Calculations on orthorhombic Sc3CoAg2 [Cmmm] with DFT-LDA yield a formation energy of -0.34 eV/atom.

Calculations on trigonal ScZrTaO6 [P-31c] with HSE06 hybrid DFT (remark: doubtful: it includes the strain energy of another functional's geometry) yield a formation energy of -3.35 eV/atom.